DFT results

glassy InGaZnO4, O atom (bonded to 2 In and 2 Zn; 2.59 Å from the defect) at an O vacancy holding two H (charge 0; as two H on metals; the missing O was bonded to 3 In and 1 Zn; nearest metals In at 1.8 Å, Zn at 2.0 Å, In at 2.2 Å, In at 2.6 Å and Ga at 3.5 Å) | r2SCAN (remark: such values missed their lab check; a learned potential made the glass; includes a lasting rearrangement of the glass) | quadrupole coupling C_Q of ¹⁷O 1.71 MHz | field-gradient asymmetry η 0.54